When Zn2TeSe [Cm, No. 8] is calculated with MACE-MPA-0 (machine-learned potential) (remark: doubtful: this method may have relaxed the cell to another structure than the given one), the B0 is 21 GPa.
We ran B3PW91 on In2AlGaS4 [C2, No. 5] and found that its calculated smallest direct gap is 1.720 eV.
When Ca2Pt3Ag [R-3m] (on the lattice of Ca2Pt3Cu) is calculated with r2SCAN meta-GGA, the average nearest-neighbour interatomic distance is 2.758 angstrom and the average of the 6 shortest interatomic distances from the Ag site is 2.614 angstrom.
When alpha-quartz germania [P3221, No. 154] is calculated with GGA-PBEsol, the calculated smallest direct gap is 3.420 eV. In the lab, GeO2 (P3221) shows a band gap of 6.6 eV (hexagonal, quartz type).
When PbSi4C [Imm2, No. 44] (-3.6% [010] uniaxial strain) is calculated with r2SCAN meta-GGA (remark: doubtful: the k-mesh, or the interpolation on it, may be too coarse), the lattice constant a is 3.475 angstrom, the lattice parameter c is 17.40 angstrom, the shortest center-to-vertex distance in the C coordination polyhedron is 1.966 angstrom and the d_max from C to its first coordination shell is 1.966 angstrom.
We ran HSE06 hybrid DFT on TaMnPt2 [Fmmm, No. 69] and found that its calculated band gap Eg is 0.0 eV.
We ran MACE-MPA-0 (machine-learned potential) on wolframite-type gallium tantalate [P2/c, No. 13] (+1% [100] uniaxial strain) and found that its strain energy is 0.677 meV/atom and its σ (uniaxial, tension positive) is 1.975 GPa.
We ran DFT-LDA on CoPd2Si6 [P-3m1] and found that its electronic DOS in a window of about ±0.2 eV centered on the Fermi energy is 0.202 states/eV per atom.
We ran GGA-PBEsol on BaCaAs2 [P-6m2] and found that its B0 is 43 GPa.
When vanadium disulfide [R-3m, No. 166] ((0001)-plane biaxial strain: +1.6%) is calculated with r²SCAN+rVV10, the net magnetic moment μ is 0.3 μ_B/atom.
When Ca2CoO3 [P-3m1, No. 164] (lattice fixed to that of Ca2MnO3) is calculated with r2SCAN meta-GGA, the maximum spin magnetic moment on a single atom is 2.666 μB.
We ran HSE06 hybrid DFT on YSc2InN4 [Pmmm, No. 47] and found that its calculated band gap Eg is 1.7 eV.